Simulation summary

[DFT (PBEsol)] a-HfO2 terminated by OH at an areal density of 6.7 nm⁻², band of the bend of OH bonded to two Hf (the highest in wavenumber of 5 such; one mode per cell), lateral cell size 1.2 nm² (remark: such values missed their lab check in r2SCAN+rVV10; one small patch, and a learned potential made the glass): ν̃_harm = 1293 cm-1